## gaseous H2CS⁻, doublet, anion of: thioformaldehyde
ωB97X-D3(BJ) results
harm. freq. (mode 1/6, ascending): 318 cm-1
harm. freq. (mode 2/6, ascending): 898 cm-1
harm. freq. (mode 3/6, ascending): 946 cm-1
harm. freq. (mode 4/6, ascending): 1436 cm-1
harm. freq. (mode 5/6, ascending): 3085 cm-1
harm. freq. (mode 6/6, ascending): 3158 cm-1